DFT results

Task: estimate the a mean-field microkinetic model on optB88-vdW//rev-vdW-DF2 (worse than guessing on published processes) result for thermal ALD of Rh on Rh(211) using CpRh(butadiene) followed by NH3 (doses: 10 Pa for 2 s then 100 Pa for 10 s, with 5 s purges) (remark: this model missed its lab check; every site acts as a step edge in the model; the precursor already loosens a ligand as it lands; the model has no sink for the precursor's carbon, so any that stays limits growth; self-limited growth).
Answer: net Rh growth per cycle (400 °C) 2.3 atoms/nm²